First-principles data

DFT (PBEsol) run on MgZnCd5Te7 (magnesium zinc cadmium telluride) (space group Cm), at 3 GPa finished: V/N = 31 A^3/atom